First-principles data

r²SCAN predicts that interstitial Cu at the Σ19 (331)[1-10] symmetric tilt grain boundary in diamond-cubic Si (most stable site, charge 0, one solute atom per 0.97 nm²) has a nearest Si neighbor distance of the Cu solute of 2.44 Å, a Bader charge of the copper solute of 0.09 e and a Voronoi volume of the Cu solute of 19.8 Å³.
r²SCAN predicts that a Cu_Co substitutional defect at the Σ5 (310)[001] symmetric tilt GB in CoSi2 (fluorite) (most favorable segregation site, 1 solute per 0.89 nm²) has a nearest Si neighbor distance of the Cu solute of 2.42 Å, a nearest Co neighbor distance of the Cu solute of 2.51 Å, a Bader charge of the copper solute of -0.02 e and a Voronoi volume of the Cu solute of 13.6 Å³.